Compound  Case  Functional  Shorter newly formed Si-Cl bond length in the product [Å]  Longer new Si-Cl bond, product-state length [Å]
H-covered Si(110) with one adatom bound to each topmost Si  etch step (*Si)(*SiH)2SiH + Cl2(g) → (*SiH)2SiHCl + *SiCl (Cl2 breaking the Si-Si back bond), supercell cross-section 1.25 nm²  r2SCAN+rVV10  2.08  2.10